First-principles data

We ran HSEsol on Cs$_{4}$Au$_{2}$PBi [Amm2, #38] and found that its volume is 38.3 Å^3/atom.
When R-Nb$_{2}$O$_{5}$ [C2/m, #12] (ε$_{biax}$ = +1.5% in the (100) plane) is calculated with r²SCAN, the hole effective mass (harmonic mean over directions) is 1.987 m_0.
We ran HISS+SOC on C$_{7}$H$_{8}$O$_{2}$Te [P-1, #2] (at p = 2 GPa) (remark: doubtful) and found that its hole effective mass (harmonic mean over directions) is 1.581 m_0.
When AlNi$_{2}$Ti$_{3}$ [P4/mmm, #123] is calculated with PBEsol, the B$_{0}$ is 144 GPa.
We ran HSE06 on Li$_{9}$NSe$_{3}$ [Pm-3m, #221] (constrained to the Li$_{9}$NS$_{3}$ lattice) and found that its energy at which optical absorption first reaches 10 per micrometre is 5.150 eV, its power reflection coefficient at 589 nm is 13.95 %, its n(589 nm) is 2.192, its imaginary refractive index (589 nm) is 0.000, its n(193 nm) is 3.209 and its imaginary refractive index (193 nm) is 1.500.
When Sc$_{5}$Zr$_{3}$Mg$_{6}$ [Amm2, #38] (Amm2-type order, 25% pairs of dissimilar atoms) is calculated with r²SCAN, the volume is 23.4 Å^3/atom.
We ran HSE06 on Au$_{8}$Ti [I4/mmm, #139] and found that its theoretical energy band gap is 0.00 eV.
When C12H16CdN2O8 [C2/m] is calculated with r2SCAN+D3(BJ)-ATM (remark: doubtful), the hole effective mass (harmonic mean over directions) is 4.332 m_0.
When TaRu4Au [F-43m] is calculated with HSE06 (remark: without LO-TO splitting), the top zone-centre optical mode is 319 1/cm.
We ran HISS on Cu$_{3}$Y$_{3}$CdMg$_{2}$ [Amm2, #38] (-2.25% biaxial (001) strain at constant perpendicular cell length) and found that its theoretical energy band gap is 0.00 eV.
We ran PET-OMat-S (machine-learned potential) on Cu$_{5}$Au [Pmmn, #59] (under uniaxial strain of +1.5% in the [001] direction) and found that its volume is 12.9 Å^3/atom.
When BiAuCs$_{2}$ [Cmcm, #63] is calculated with r²SCAN, the θ$_{D}$ from the mean sound velocity is 76.63 K.